DFT results

According to DFT-PBEsol, YScGaN3 in Imm2 has a mean electron mass of 0.34 electron masses.
At the AM05 level, Co2Pd3Si10 in I4/mmm (+0.8% biaxial strain in the (001) plane) shows a density of states within about 0.4 eV of the Fermi level of 0.253 states/eV per atom.